Calculated properties

Crystal  Functional  Remark  Activation energy (E_a) relative to the adsorbed reactant state [eV]
Ru(CO)3* fragmentation step giving Ru(CO)2* + CO* on an Ru(10-11) slab  optB88-vdW//rev-vdW-DF2  the same calculation in rev-vdW-DF2 missed its lab check; a ligand is bound by another atom than usual; the barrier may be too low, as DFT didn't follow the whole path; an earlier saddle may be higher  0.00